r2SCAN+rVV10 predicts that the (101) B1 N3 Zr4 surface [Cmcm] has an E_surf of 2.0 J/m^2.
r2SCAN predicts that the (001) Ca1 Co2 Ge2 surface [I4/mmm] has an E_surf of 1.2 J/m^2.
r2SCAN+rVV10 predicts that the (100) rock salt PbPo surface has an E_surf of 0.3 J/m^2.
r2SCAN gives the (113) Cu1 Ge6 La2 surface [Amm2] an E_surf of 0.8 J/m^2.
r2SCAN gives the (100) C1 O32 Sn3 Ti12 surface [C2] (remark: perhaps lowered by a distortion) an E_surf of 1.3 J/m^2.
r2SCAN gives the (20-1) surface of Zr2CoAs [P21/m] an E_surf of 1.6 J/m^2.
r2SCAN+rVV10 gives the (111) Ag2 Cu1 S4 Sn1 surface [I-42m] an E_surf of 0.6 J/m^2.
r2SCAN+rVV10 predicts that the (010) In3 N2 Y7 surface [Cmmm] has an E_surf of 0.8 J/m^2.
r2SCAN gives the (010) surface of Co19Si8B4 [C2] an E_surf of 2.5 J/m^2.
r2SCAN gives the (110) tetragonal Mn2B surface [I4/mcm] an E_surf of 2.7 J/m^2.
r2SCAN predicts that the (110) surface of Fe3ZnSb8 [P2/m] has an E_surf of 0.6 J/m^2.
r2SCAN+rVV10 gives the (311) surface of half-Heusler LiGaSn [F-43m] an E_surf of 1.0 J/m^2.